DFT results

SnNbO4 (#8) by r2SCAN+rVV10 with independent particles and HSE06's gap, at long wavelengths => Δn(ω→0) in the IPA 0.031, static refractive index in the independent-particle approximation 2.34
Ca2FeOsO6 (#155) by r2SCAN+U with independent particles and r2SCAN+U's gap, at long wavelengths => Δn(ω→0) in the IPA 0.069, static refractive index in the independent-particle approximation 2.71